{"compound": "Al8As7Sb", "space_group": "F-43m", "system": "Ga-for-Al substitution, site 16e of an ordered alloy, neighbours 3×As and 1×Sb, ⟨d⟩ = 2.49 Å", "method": "DD-RSH-CAM", "nearest-neighbour Ga–As distance, charge state 0 [angstrom]": 2.47, "displacement of Ga from the lattice site in charge state 0 [angstrom]": 0.01}